Simulation summary

At the MACE-MPA-0 (machine-learned potential) level, the neutral point defect V_S (site 4 of 4) in ordered Hf0.75Zr0.25S2 [C2/m] (24-atom cell, from the pure elements) (remark: doubtful: it includes the strain energy of another functional's geometry) shows an energy of formation of 2.88 eV.
According to DFT-PBE, the neutral point defect Zn_Sn in ZnSnPAs [R3m] (28-atom cell, from the pure elements) has an energy of formation of 0.08 eV.
According to PET-OMat-S (machine-learned potential), the neutral point defect V_Ti in TiSiC2 [R3m] (28-atom cell, from the pure elements) has an energy of formation of 6.95 eV.
According to PET-OMAD-S+D3(BJ) (machine-learned potential), a neutral Ga interstitial in In2GaN3 [Pm] (24-atom cell, from the pure elements) has an energy of formation of 4.84 eV.
According to SevenNet-0 (machine-learned potential), a neutral F interstitial in GaIn3O6 [R3] (40-atom cell, from the pure elements) has an energy of formation of -0.12 eV.
At the DFT-PBEsol level, the neutral point defect V_Zn (site 2 of 4) in ordered Mg0.2Zn0.8O [R3m] (30-atom cell, from the pure elements) shows an energy of formation of 5.52 eV.
According to DFT-PBE, the neutral point defect V_Al in LaAlO3 [I4/mcm] (40-atom cell, from the pure elements) has an energy of formation of 11.71 eV.
According to LAK, the neutral point defect V_Ta (site 2 of 2) in ordered K0.5Li0.5TaO3 [C2] (30-atom cell, from the pure elements) (remark: doubtful: it includes the strain energy of another functional's geometry) has an energy of formation of 17.21 eV.
At the PET-OMat-S (machine-learned potential) level, the neutral point defect Ga_Te in a sheet of GaTe (36-atom cell, Ga-rich) shows an energy of formation of 1.19 eV.
At the DFT-PBEsol level, the neutral point defect V_Cu in PdAgCu2 [P4/mmm] (32-atom cell, from the pure elements) shows an energy of formation of 1.09 eV.
According to PET-OMAD-S (machine-learned potential), a neutral Ge-on-Rh antisite in LaRhGe3 [Fmm2] (under +1.2% of biaxial strain in the (110) plane (on the ordered crystal's own axes), 25-atom cell, from the pure elements) has an energy of formation of 2.86 eV.
At the RPBE level, the neutral point defect V_Al (site 3 of 3) in Al2O3 [R-3] (40-atom cell, Al-rich) (remark: doubtful: it includes the strain energy of another functional's geometry) shows an energy of formation of 10.42 eV.
At the DFT-r2SCAN level, the neutral point defect V_N (site 6 of 6) in InAl5N6 [Cm] (36-atom cell, from the pure elements) shows an energy of formation of 5.05 eV.
At the r2SCAN+D3(BJ) level, the neutral point defect V_S (site 1 of 2) in WSSe [P-6m2] (48-atom cell, from the pure elements) shows an energy of formation of 3.78 eV.
At the PET-OMat-S+D3(BJ) (machine-learned potential) level, the neutral point defect V_Se (site 5 of 7) in ordered W0.75Mo0.25S0.25Se1.75 [P3m1] (36-atom cell, from the pure elements) shows an energy of formation of 3.23 eV.
According to RPBE, the neutral point defect V_Ni in ilmenite-type MnNiO3 [R-3] (40-atom cell, from the pure elements) (remark: doubtful: it includes the strain energy of another functional's geometry) has an energy of formation of 1.84 eV.
According to RPBE, the neutral point defect Si_Ti in TiSi2O6 [C2] (36-atom cell, from the pure elements) (remark: doubtful: it includes the strain energy of another functional's geometry) has an energy of formation of 0.91 eV.
According to PET-OMat-S+D3(BJ) (machine-learned potential), the neutral point defect V_S (next to 3 Mo) in ordered W0.5Mo0.5S2 [P-6m2] (under -3% of biaxial strain in the (0001) plane, 24-atom cell, from the pure elements) has an energy of formation of 3.10 eV.
According to optB88-vdW, the neutral point defect V_Sb (next to 3 Se and 3 Te) in GeSb2Se2Te2 [R3m] (28-atom cell, from the pure elements) (remark: doubtful: it includes the strain energy of another functional's geometry) has an energy of formation of 0.98 eV.
At the DFT (LDA) level, the neutral point defect P_i in TaWMo2P4 [Cm] (24-atom cell, from the pure elements) (remark: doubtful: it includes the strain energy of another functional's geometry) shows an energy of formation of 3.69 eV.
At the DFT (LDA) level, the neutral point defect V_Se (site 4 of 4) in MoSSe [P3m1] (36-atom cell, from the pure elements) (remark: doubtful: it includes the strain energy of another functional's geometry) shows an energy of formation of 2.92 eV.
At the PET-OMAD-S (machine-learned potential) level, the neutral point defect Ti_i in TiAg [P4/nmm] (32-atom cell, Ag-rich) shows an energy of formation of 3.77 eV.
According to DFT-PBE, the neutral point defect O_i in NbWS2Se2 [P-6m2] (24-atom cell, from the pure elements) (remark: doubtful: it includes the strain energy of another functional's geometry) has an energy of formation of -0.12 eV.
According to r2SCAN+rVV10, the neutral point defect Te_Se (site 3 of 3) in ordered In0.5Ga0.5Se0.75Te0.25 [R3m] (32-atom cell, from the pure elements) has an energy of formation of 0.38 eV.
According to DFT-PBE, the neutral point defect V_O (site 1 of 5) in Ba3Sr2Ta2Nb2O15 [P3m1] (24-atom cell, from the pure elements) (remark: doubtful: it includes the strain energy of another functional's geometry) has an energy of formation of 5.72 eV.
At the DFT-PBEsol level, a neutral Y-on-Al antisite in YAl2 [Fd-3m] (24-atom cell, Al-rich) shows an energy of formation of 3.50 eV.
According to DFT-PBEsol, the neutral point defect Sn_Pt in Pt2Sn3 [P6_3/mmc] (30-atom cell, Pt-rich) has an energy of formation of 2.88 eV.
According to DFT-PBE, the neutral point defect Zr_W in cubic Laves phase ZrW2 (24-atom cell, W-rich) has an energy of formation of 1.48 eV.
According to DFT-PBEsol, the neutral point defect In_Sb (next to 1 Al and 3 In) in InAl2Sb3 [P3m1] (24-atom cell, from the pure elements) (remark: doubtful) has an energy of formation of 1.19 eV.
At the DFT-PBEsol level, the neutral point defect V_Ga in ordered Ga0.5Al0.5N [P3m1] (36-atom cell, from the pure elements) shows an energy of formation of 7.67 eV.
According to PBE+D3(BJ), the neutral point defect Sb_Bi (site 2 of 3) in Bi3Sb3SeTe8 [P1] (30-atom cell, from the pure elements) has an energy of formation of 0.27 eV.
At the PET-OMAD-S (machine-learned potential) level, the neutral point defect V_Pt in a sheet of PtSe2 (36-atom cell, Se-rich) shows an energy of formation of 2.26 eV.